According to optB88-vdW//rev-vdW-DF2, the H-elimination step cyclo[CH$_2$CH$_2$CH$_2$CH$_2$CHCH]* → cyclo[CH$_2$CH$_2$CH$_2$CHCHCH]* + H* on an Co(0001) slab (remark: not checked against measurements) has a ΔE$_r$ (each adsorbed species calculated separately) of -0.29 eV. According to r²SCAN+rVV10, the reaction B-C + H2O → B-OH + H-C of one molecule with one B-C bond in amorphous SiBCN network in which 8% of the atoms are hydrogen (simulation cell Si$_{28}$B$_{24}$N$_{54}$C$_8$H$_{10}$) (at one 1.64 Å bond picked for a low transition state and for a low product, with the attacked B bonded to 1 N and 2 C, and the leaving C to 2 B and 2 Si at angles of 91°, 117° and 121° to the bond) (remark: this method missed its lab check on reaction energies; the glass is a bond-switching model; this glass's gap and easiest reactions may be those of defects; the molecule splits at another bond first) has an energy of reaction from the separated gas molecule and glass, negative when energetically favored of -2.55 eV. According to r²SCAN+rVV10//rev-vdW-DF2, the surface reaction CpAl(CH$_3$CH(CH$_2$)CH$_3$)2(ads) → CpAl(CH$_3$CH(CH$_2$)CH$_3$)(ads) + CH$_3$CH(CH$_2$)CH$_3$(ads) on Al/Rh-terminated RhAl(110) (remark: this method puts whole depositions too far uphill) has a ΔE$_r$ (each adsorbed species calculated separately) of -0.33 eV. At the RPBE//rev-vdW-DF2 level, the splitting of surface-bound NO into nitrogen and oxygen adatoms on the Si-terminated (021) face of TiSi$_2$ in the C49 structure (a axis shortest, b axis longest) (remark: not checked against measurements; the surface itself rearranges) shows a ΔE$_r$ (each adsorbed species calculated separately) of -3.30 eV. At the r²SCAN+rVV10 level, the reaction Si-H* + SiCl4 → Si-Cl* + SiHCl3 on Si(110) at 1 ML H coverage (one H on every top-layer Si) (1.25 nm² surface unit cell) (remark: not checked against measurements) shows an energy change of reaction from isolated reactants to adsorbed products of -0.33 eV, a ΔE$_{rxn}$ (separated reactants → separated products) of -0.05 eV and a desorption energy of the gaseous by-product of 0.28 eV. According to r²SCAN+rVV10, the reaction TiCl4 → TiCl3* + Cl* at a full inhibitor layer of (dimethylamino)trimethylsilane (bound by SiMe3(NMe2) → SiC5H14N* + ½ H2; 1.9 per nm²), less one molecule per cell, on clean Ru(0001) surface (1.57 nm² surface unit cell) (remark: not checked against measurements) has an energy change of reaction from isolated reactants to adsorbed products of -3.26 eV. At the r²SCAN+rVV10 level, the reaction Cl* + H* → HCl(g) (recombinative desorption) at neighbouring atoms of two dimers in one row (Si-Cl and Si-H) on Si(001)-(2×1):H (H-capped apart from the reacting sites, first atom dimer-bonded to one Sb) (Sb with no H attached, in-plane cell area 2.36 nm2) (remark: not checked against measurements) shows a reaction energy to the separated products of 3.19 eV. According to r²SCAN+rVV10//rev-vdW-DF2, CHCHCCCHO* → CCCHO* + C$_2$H$_2$* on Mo(321) (remark: not checked against measurements) has a ΔE$_r$ (each adsorbed species calculated separately) of -0.86 eV. According to r²SCAN+rVV10, the reaction O-AlMe(OiPr)* + NH2 → O-Al(OiPr)(CH2)* + NH3 (hydrogen abstraction by a radical; following O-H* + AlMe2(OiPr) → O-AlMe(OiPr)* + CH4; the grafted Al is bonded to one O and one OH of the surface) on (101) surface of α-cristobalite SiO$_2$ with 4.9 Q³ silanols per nm² (1.63 nm² surface cell) (remark: not checked against measurements) has a ΔE$_{rxn}$ (separated reactants → separated products) of -0.35 eV, an E(adsorbed products before desorption) − E(separated reactants) of -1.06 eV and a desorption energy of the gas-phase product of 0.71 eV. At the rev-vdW-DF2//r²SCAN+rVV10 level, the reaction O-H* + Zr(NMe2)4 → O-Zr(NMe2)3* + HNMe2 (first ligand exchange) on hydroxylated β-Ga$_2$O$_3$ substrate, (010) face, OH site density 5.8 nm^-2 (terminal) and 5.8 nm^-2 (bridging) (surface cell area 1.37 nm²) (remark: not checked against measurements) shows an energy of reaction from isolated reactants to isolated products, at the best site identified of -1.99 eV. At the r²SCAN+rVV10//rev-vdW-DF2 level, the reaction AlFI2* → AlI2* + F* on Al-terminated Al3Ti(110) (remark: this method puts whole depositions too far uphill) shows a ΔE$_r$ (each adsorbed species calculated separately) of 0.40 eV. According to RPBE//rev-vdW-DF2, the reaction CHCF2* → CCF2* + H* on Ir(111) (remark: not checked against measurements) has a ΔE$_r$ (each adsorbed species calculated separately) of -0.16 eV. At the optB88-vdW//r²SCAN+rVV10 level, the reaction Hf(NMe2)4 → C8H23HfN4* + H* (by C-H scission; Hf(NMe2)4 = tetrakis(dimethylamido)hafnium) at a full inhibitor layer of methanesulfonic acid (bound by MeSO3H → CH3SO3* + ½ H2; 5.4 per nm²) on clean Cu(111) surface (1.48 nm² surface unit cell) (remark: not checked against measurements; includes a rearrangement of the surface; the inhibitors move aside, over an unknown barrier; the reference layer relaxed to a lower form) shows an energy change of reaction from isolated reactants to adsorbed products of -1.63 eV. According to r²SCAN+rVV10, the reaction O-H* + MoO2Cl2 → O-MoO2Cl* + HCl at a full inhibitor layer of pivalic acid (bound by tBuCOOH + OH* → C5H9O2* + H2O; 3.6 per nm²), less one molecule per cell, on amorphous Al$_2$O$_3$ with 7.2 OH/nm² (1.11 nm² surface unit cell) (remark: not checked against measurements; one patch of a glass that a learned potential made; the slab has a lower form) has a ΔE$_{rxn}$ (separated reactants → separated products) of -0.23 eV. At the HSE06-D3(BJ)//r²SCAN+rVV10 level, the reaction Ru(tmm)(CO)3 → Ru(tmm)(CO)2* + CO (Ru(tmm)(CO)3 = tricarbonyl(trimethylenemethane)ruthenium) at a full inhibitor layer of acetylacetone (enol) (bound by Hacac + OH* → C5H7O2* + H2O; 3.1 per nm²) on amorphous Ta$_2$O$_5$ with 4.7 OH/nm² (1.27 nm² surface unit cell) (remark: not checked against measurements; one patch of a glass that a learned potential made; the slab has a lower form) shows an energy change of reaction from isolated reactants to adsorbed products of 0.80 eV and a ΔE$_{rxn}$ (separated reactants → separated products) of 0.88 eV. According to RPBE//rev-vdW-DF2, the reaction CH2NH* → CH2N* + H* on Ni(111) (remark: not checked against measurements) has a ΔE$_r$ (each adsorbed species calculated separately) of -0.48 eV.